First-principles data

[ωB97X-D3(BJ)] gaseous SiMe3I⁻, doublet, in loosely held pieces, anion of: iodotrimethylsilane (remark: the ion is at best metastable): shortest Si–C distance = 1.877 Å, r(Si-I) = 4.302 Å
[ωB97X-D3(BJ)] gaseous SiMe3(OH)⁺, doublet, cation of: hydroxytrimethylsilane: smallest silicon–carbon internuclear separation (central atom to ligand) = 1.835 Å, longest Si–C distance from the central atom to a ligand = 2.216 Å, r(Si-O) = 1.608 Å, min ∠C-Si-C = 99 deg, maximum C–Si–C valence angle = 122 deg, θ_min(C–Si–O) = 99 deg
[ωB97X-D3(BJ)] gaseous SiMe3(vinyl), name: vinyltrimethylsilane: smallest silicon–carbon internuclear separation (central atom to ligand) = 1.869 Å, longest Si–C distance from the central atom to a ligand = 1.874 Å, min ∠C-Si-C = 109 deg, maximum C–Si–C valence angle = 110 deg
[ωB97X-D3(BJ)] gaseous SiCp, name: (cyclopentadienyl)silicon: smallest silicon–carbon internuclear separation (central atom to ligand) = 2.018 Å, longest Si–C distance from the central atom to a ligand = 2.731 Å